Calculated properties

VSbO2Se2 (Cmmm)
functional: GGA-PBE
remark: doubtful: it includes the strain energy of another functional's geometry
formation enthalpy: -0.90 eV/atom

MgAs2O6 (Cmmm)
functional: MACE-MPA-0 (machine-learned potential)
formation enthalpy: -1.62 eV/atom

NbSnS4 (P-3m1)
functional: PBE+D3(BJ)
formation enthalpy: -0.78 eV/atom

MgCdCr3O8 (P63mc)
functional: PBE+U
formation enthalpy: -2.10 eV/atom

Ga3Al2NSb4 (Imm2)
functional: PET-OMAD-S (machine-learned potential)
formation enthalpy: -0.03 eV/atom

LaScAl2O6 (Imm2)
functional: GGA-PBEsol
formation enthalpy: -3.37 eV/atom

Sr2N (R-3m)
functional: PBE+D3(BJ)
formation enthalpy: -0.63 eV/atom

B2NSb (Imm2)
functional: rev-vdW-DF2
formation enthalpy: 0.59 eV/atom

ZrTiS3Se (P3m1)
functional: r2SCAN+D3(BJ)
formation enthalpy: -1.64 eV/atom

marcasite FeTe2 (Pnnm)
functional: GGA-PBEsol
formation enthalpy: -0.28 eV/atom
experimental value: formation enthalpy = -17.3 kcal/mol (ε, 298 K)

B1 AgBr
functional: MS2
formation enthalpy: -0.29 eV/atom
experimental value: formation enthalpy = -24.06 kcal/mol (NaCl type, 298 K)

BaPbTi2O6 (P4/mmm)
functional: r²SCAN
remark: doubtful: it includes the strain energy of another functional's geometry
formation enthalpy: -2.98 eV/atom